Calculated properties

According to DFT (PBE), PbMg<sub>3</sub>S<sub>4</sub> (Pm-3m, no. 221) has a min. optical phonon freq. at Γ (imag. as negative) of 68.35 cm⁻¹.